Computed values

Ta2NbAsP2 in #38 was studied in r²SCAN (remark: doubtful), where its electron-phonon coupling constant λ equals 0.083 and its electrons' mean free path at 300 K equals 23.44 nm.
Within r²SCAN, TiSiTa2C4 in P2/m is found to have an electron-phonon coupling constant λ of 0.687 and an electrons' mean free path at 300 K of 4.403 nm.